Simulation summary

The band of the bend of OH bonded to Hf and Si (one mode per cell) at the reacting site after the step O-H* + O-Hf(OMe)3* → (O)2Hf(OMe)2* + MeOH (earlier: Hf(OMe)4 monomer binds at O-H and loses OMe as MeOH) on amorphous SiO2 with 4.1 OH per nm² (1.5 nm² cell) was studied in DFT-PBEsol (remark: not checked against measurements; one small patch, and a learned potential made the glass; the product may have lower forms), where its absolute IR intensity A per cell (E-field perpendicular to the surface) equals 58 km/mol.